Simulation summary

1. zinc-blende InP (space group F-43m), Na in an interstitial position, charge state +1, free-carrier scattering neglected, defect concentration 1 × 10²⁰ cm⁻³: HSE06 (partly with r²SCAN force constants) + T-matrix and Boltzmann transport (remark: the same calculation in r2SCAN missed its lab check on dopants that give free carriers; the defect's scattering is probably a little low) average phonon-defect scattering rate at 0.5 THz due to force-constant changes only 0.014 ns⁻¹, average phonon-defect scattering rate at 1 THz due to force-constant changes only 0.42 ns⁻¹, average phonon-defect scattering rate at 1.5 THz due to force-constant changes only 4.8 ns⁻¹, average phonon-defect scattering rate at 2 THz due to force-constant changes only 39 ns⁻¹, average phonon-defect scattering rate at 3 THz due to force-constant changes only 100 ns⁻¹
2. monoclinic ZrO2, As replacing O, O_3c site, defect charge +5, As relaxed to an interstitial-like position next to the vacated site, n_def = 1×10²⁰ cm⁻³, without scattering by free carriers: r²SCAN + T-matrix and Boltzmann transport (remark: this method missed its lab check on dopants that give free carriers; the defect's scattering is probably a little low; the host's anharmonic force constants fit less well than usual) average phonon-defect scattering rate at 1.5 THz due to force-constant changes only 18 ns⁻¹, average phonon-defect scattering rate at 2 THz due to force-constant changes only 110 ns⁻¹, average phonon-defect scattering rate at 3 THz due to force-constant changes only 210 ns⁻¹, average phonon-defect scattering rate at 4 THz due to force-constant changes only 240 ns⁻¹, average phonon-defect scattering rate at 6 THz due to force-constant changes only 290 ns⁻¹, average phonon-defect scattering rate at 8 THz due to force-constant changes only 300 ns⁻¹
3. 4H-SiC (space group P6_3mc), Pd replacing Si, 4H polytype, Si(h) site, q = +2, no phonon-carrier scattering, defect concentration 1×10²⁰ cm⁻³: PBEsol (partly with r²SCAN force constants) + T-matrix and Boltzmann transport (remark: the same calculation in r2SCAN missed its lab check on dopants that give free carriers; the defect's scattering is probably a little low; from a small supercell, whose images affect the defect strongly) average phonon-defect scattering rate at 2 THz due to force-constant changes only 0.21 ns⁻¹, average phonon-defect scattering rate at 3 THz due to force-constant changes only 1.1 ns⁻¹, average phonon-defect scattering rate at 4 THz due to force-constant changes only 3.7 ns⁻¹, average phonon-defect scattering rate at 6 THz due to force-constant changes only 46 ns⁻¹, average phonon-defect scattering rate at 8 THz due to force-constant changes only 120 ns⁻¹, average phonon-defect scattering rate at 12 THz due to force-constant changes only 82 ns⁻¹